Computed values

Sn2CSi5 (P-42m) by DFT (r2SCAN) -> density of states N(E) averaged over approximately EF ± 0.2 eV 0.185 states/eV per atom
CrRuCN (P63mc), at 2.5 GPa by DFT (r2SCAN) -> density of states N(E) averaged over approximately EF ± 0.2 eV 0.666 states/eV per atom
P2Te (P4/nmm) by rev-vdW-DF2 -> density of states N(E) averaged over approximately EF ± 0.2 eV 0.370 states/eV per atom
Zr3CN (R-3), -3% biaxial strain in the (0001) plane by PW91 -> density of states N(E) averaged over approximately EF ± 0.2 eV 0.677 states/eV per atom
BiNbSrNaO6 (F-43m) by LAK -> density of states N(E) averaged over approximately EF ± 0.2 eV 0.159 states/eV per atom
WPI (P-6m2) by DFT (LDA) -> density of states N(E) averaged over approximately EF ± 0.2 eV 0.641 states/eV per atom
Bi2Au3Ag3 (Pm), at 1.5 GPa by revTPSS -> density of states N(E) averaged over approximately EF ± 0.2 eV 0.345 states/eV per atom
AlB3N3P (P3m1), at 1.5 GPa by DFT (r2SCAN) -> density of states N(E) averaged over approximately EF ± 0.2 eV 0.083 states/eV per atom
FeS (P63/mmc) by SCAN -> density of states N(E) averaged over approximately EF ± 0.2 eV 0.644 states/eV per atom, average Fermi velocity 2.894 10⁵ m/s
CuF (P63/mmc) by WC (remark: doubtful) -> density of states N(E) averaged over approximately EF ± 0.2 eV 0.476 states/eV per atom
ordered CoGe0.4Si0.6 (C2/m), +1.5% biaxial (001) strain at constant perpendicular cell length by DFT (PBEsol) -> density of states N(E) averaged over approximately EF ± 0.2 eV 0.552 states/eV per atom, spin polarisation in the vicinity of the Fermi level -0.48 %, maximum local spin moment 0.588 μ_B, E_strained − E_unstrained 5.899 meV/atom, ⟨σ∥⟩ (tension positive) 5.466 GPa
Al2Co (I4/mmm) by DFT (PBE) -> density of states N(E) averaged over approximately EF ± 0.2 eV 0.493 states/eV per atom, average Fermi velocity 3.210 10⁵ m/s, shear modulus (VRH average) 64.97 GPa, Young's modulus (Voigt–Reuss–Hill average) 169.2 GPa, elastic constant C11 171.9 GPa, elastic constant C12 146.3 GPa
Fe2LuO4 (R-3m), ferromagnetic configuration by optB88-vdW -> density of states N(E) averaged over approximately EF ± 0.2 eV 0.561 states/eV per atom, spin polarisation in the vicinity of the Fermi level -68.82 %, maximum local spin moment 3.808 μ_B
Co2Sn (P63/mmc), at 6 GPa by DFT (PBEsol) -> density of states N(E) averaged over approximately EF ± 0.2 eV 1.525 states/eV per atom, spin polarisation in the vicinity of the Fermi level -52.55 %, maximum local spin moment 0.803 μ_B
Ni2CoFeB2 (Fmm2), +1.2% strain applied along the [010] axis by DFT (PBEsol) -> density of states N(E) averaged over approximately EF ± 0.2 eV 0.940 states/eV per atom, spin polarisation in the vicinity of the Fermi level -35.22 %, maximum local spin moment 1.847 μ_B, E_strained − E_unstrained 0.887 meV/atom, longitudinal stress in uniaxial tension (+) or compression (−) 2.985 GPa
Bi (P4/nmm), at 1.5 GPa by DFT (LDA) (remark: doubtful) -> density of states N(E) averaged over approximately EF ± 0.2 eV 0.534 states/eV per atom, average Fermi velocity 14.18 10⁵ m/s
ordered W0.5Mo0.5 (Cmmm), +1% (001) biaxial strain by DFT (PBEsol) (remark: doubtful: the k-mesh, or the interpolation on it, may be too coarse) -> density of states N(E) averaged over approximately EF ± 0.2 eV 0.542 states/eV per atom
Au (Fm-3m) by DFT (PBEsol) -> density of states N(E) averaged over approximately EF ± 0.2 eV 0.284 states/eV per atom, average Fermi velocity 13.36 10⁵ m/s, shear modulus (VRH average) 23.99 GPa, Young's modulus (Voigt–Reuss–Hill average) 68.85 GPa, elastic constant C11 194.3 GPa, elastic constant C12 167.7 GPa; vs lab value: shear modulus = 28.5 GPa (polycrystal, hard-drawn), Young's modulus = 77 GPa (298 K, commercial purity), C11 = 191 GPa (cubic, single crystal, 298 K, adiabatic), C12 = 157 GPa (fcc, single crystal, 298 K)
ordered Hf0.4Ti0.6N (R-3m) by DFT (r2SCAN) -> density of states N(E) averaged over approximately EF ± 0.2 eV 0.395 states/eV per atom
AlW (P4/mmm) by DFT (r2SCAN) -> density of states N(E) averaged over approximately EF ± 0.2 eV 0.509 states/eV per atom, average Fermi velocity 8.053 10⁵ m/s
Pt2HfCo2 (I4/mmm) by LDA (VWN) -> density of states N(E) averaged over approximately EF ± 0.2 eV 0.926 states/eV per atom, spin polarisation in the vicinity of the Fermi level -50.05 %, maximum local spin moment 1.535 μ_B
ordered Si0.5Sn0.5 (I-4m2), at 1.5 GPa by DFT (PBE) -> density of states N(E) averaged over approximately EF ± 0.2 eV 0.406 states/eV per atom, average Fermi velocity 12.33 10⁵ m/s
CuNiRh (P3m1) by DFT (LDA) -> density of states N(E) averaged over approximately EF ± 0.2 eV 1.269 states/eV per atom, average Fermi velocity 2.804 10⁵ m/s, spin polarisation in the vicinity of the Fermi level -31.09 %, maximum local spin moment 0.671 μ_B
Zr3P2S3 (P-62m), -0.5% strain applied along the [0001] axis by DFT (PBEsol) -> density of states N(E) averaged over approximately EF ± 0.2 eV 0.201 states/eV per atom, E_strained − E_unstrained 0.269 meV/atom, longitudinal stress in uniaxial tension (+) or compression (−) -0.683 GPa
WTaS2Se2 (P3m1) by vdW-DF2 -> density of states N(E) averaged over approximately EF ± 0.2 eV 0.445 states/eV per atom
PdPtSi2 (Pmn21), applied [001]–[100] shear of +3.38% by r²SCAN+rVV10 -> density of states N(E) averaged over approximately EF ± 0.2 eV 0.221 states/eV per atom
Sn2Ag3Li3 (Pmm2), -3% (001) biaxial strain by DFT (r2SCAN) -> density of states N(E) averaged over approximately EF ± 0.2 eV 0.274 states/eV per atom
PdSe (P63/mmc) by DFT (LDA) -> density of states N(E) averaged over approximately EF ± 0.2 eV 0.460 states/eV per atom
Ni2HfSi2 (I4/mmm) by WC -> density of states N(E) averaged over approximately EF ± 0.2 eV 0.533 states/eV per atom
RuHfSe4 (P4/mmm), at the lattice parameters of HfSnSe4 by DFT (PBE) -> density of states N(E) averaged over approximately EF ± 0.2 eV 0.528 states/eV per atom
Cd2AsCl (R-3m) by PBEsol+D3 -> density of states N(E) averaged over approximately EF ± 0.2 eV 0.212 states/eV per atom, average Fermi velocity 5.752 10⁵ m/s
AlAgPtRu2 (I4mm), +4.5% strain applied along the [110] axis by WC -> density of states N(E) averaged over approximately EF ± 0.2 eV 1.112 states/eV per atom, longitudinal stress in uniaxial tension (+) or compression (−) 7.296 GPa